Calculated properties

Calculations on MgCdS2 [P3m1] (+1% uniaxial strain along [1-100], other dimensions held) with PBE yield an E_strain of 0.458 meV/atom and an applied uniaxial stress (σ > 0 for tension) of 0.800 GPa. Calculations on GaIn2PAs2 [Cm] (+1% [001] uniaxial strain) with PBEsol yield an E_strain of 0.665 meV/atom and an applied uniaxial stress (σ > 0 for tension) of 0.867 GPa. Calculations on CuLaOSe [P4/nmm] ((001) biaxial strain, ε = -0.8%) with PBEsol yield an E_strain of 1.195 meV/atom and an avg. in-plane stress (+ = tension) of -1.277 GPa. Calculations on AlSc6YN8 [Pmm2] (under +4.5% shear between [001] and [100]) with MACE-MPA-0 (machine-learned potential) yield an E_strain of 8.622 meV/atom and a stress in shear of 5.345 GPa. With LDA, we obtain for GeSi3 [Imm2] ((010) biaxial strain, ε = +1%) an E_strain of 2.706 meV/atom and an avg. in-plane stress (+ = tension) of 2.136 GPa. Calculations on TiNi4GeO8 [F-43m] ((111) biaxial strain, ε = +1.5%) with PET-OMat-S (machine-learned potential) yield an E_strain of 4.211 meV/atom and an avg. in-plane stress (+ = tension) of 4.250 GPa. Calculations on Cu2InAlTe4 [I-4] (+2.4% uniaxial strain along [110], other dimensions held) with PET-OMAD-S (machine-learned potential) yield an E_strain of 4.144 meV/atom and an applied uniaxial stress (σ > 0 for tension) of 1.927 GPa. Calculations on TiZrO4 [Cmmm] ((100) biaxial strain, ε = +0.8%) with PET-MAD-S 1.6 (machine-learned potential) yield an E_strain of 2.352 meV/atom and an avg. in-plane stress (+ = tension) of 4.028 GPa. With r2SCAN, we obtain for Cu2CaO2 [I4_1/amd] (+0.8% [110] uniaxial strain) an E_strain of 0.115 meV/atom and an applied uniaxial stress (σ > 0 for tension) of 0.532 GPa. With PBEsol, we obtain for orthorhombic-I HfO2 ((001) biaxial strain, ε = -0.8%) an E_strain of 2.232 meV/atom and an avg. in-plane stress (+ = tension) of -3.713 GPa. With SevenNet-l3i5 (machine-learned potential), we obtain for SnCa2PBr3 [P4/mmm] (+1.5% [100] uniaxial strain) an E_strain of 1.318 meV/atom and an applied uniaxial stress (σ > 0 for tension) of 0.926 GPa. Calculations on TaNbO5 [Pmn21] (+1.5% biaxial strain in the (010) plane, other dimensions held) with PET-MAD-S 1.6+D3(BJ) (machine-learned potential) yield an E_strain of 8.907 meV/atom and an avg. in-plane stress (+ = tension) of 6.639 GPa.